DFT results

Pt8Ga2AlGe5 (Pm) by OFR2 -> crystal density 13.59 g/cm³, density of states at the Fermi energy 0.25 per eV per atom
ThPt2In (P63/mmc) by r2SCAN -> bulk modulus K 145 GPa
spinel Cd2SiO4 by DD-r2SCANH with spin-orbit coupling -> difference between the lowest direct and fundamental band gaps (E_dir − Eg) in DD-r2SCANH 0.00 eV
AgCu3Al4O8 (R-3m) by DD-r2SCANH with spin-orbit coupling -> calculated E_gap 3.72 eV
TlAg15Mg8Ge8Se32 (P2) by HSEsol -> calculated E_gap 1.27 eV
Ni16Pt16Ge6Si24BAs (P1) by r2SCAN -> bulk modulus K 175 GPa
W7Mo4Tc2Pb (Cmcm) by r2SCAN+rVV10 -> formation enthalpy 0.04 eV per atom
(0001) MnGeTeO6 surface (P312), on: cation by r2SCAN+U -> H2O adsorption energy (ΔE_ads) at a cationic metal or metalloid center -1.20 eV, NH3 adsorption energy (ΔE_ads) at a cationic metal or metalloid center -1.39 eV, adsorption energy difference (H2O minus NH3) at a metal or metalloid cation site 0.19 eV